low-density a-InGaZnO4 model with ρ = 5.24 g·cm⁻³, Ga atom (bonded to 4 O; 2.69 Å from the defect) at interstitial H (charge -1; as a hydroxyl; nearest metals Zn at 2.5 Å, Ga at 2.7 Å, In at 2.9 Å, Ga at 3.3 Å and Ga at 3.6 Å) by LAK on r²SCAN geometries (remark: such values missed their lab check; a learned potential made the glass; metals trap two of the electrons, and in HSE06 such forms are almost never as stable as charge +1; includes a lasting rearrangement of the glass) → gallium-71 quadrupolar coupling C_Q 16.2 MHz
a-Ga2O3, Ga atom (bonded to 5 O at 1.90 to 1.97 Å), quenched sample no. 4, free of defects by HSE06 on r²SCAN geometries (remark: such values missed their lab check; a learned potential made the glass) → gallium-71 quadrupolar coupling C_Q -15.2 MHz
In-Ga-Zn oxide (amorphous, 1:3:2 metal atomic ratio), Ga atom (bonded to 4 O; 3.95 Å from the defect) at an O vacancy holding one H (charge -1; as H on metal; the missing O was bonded to 1 In, 1 Ga and 1 Zn; nearest metals Zn at 1.8 Å, In at 2.3 Å, Ga at 2.8 Å, Zn at 3.2 Å and Ga at 3.5 Å) by r²SCAN (remark: such values missed their lab check; a learned potential made the glass; metals trap two of the electrons, and in HSE06 such forms are almost never as stable as charge +1; includes a lasting rearrangement of the glass) → gallium-71 quadrupolar coupling C_Q 16.3 MHz, quadrupole asymmetry parameter η 0.44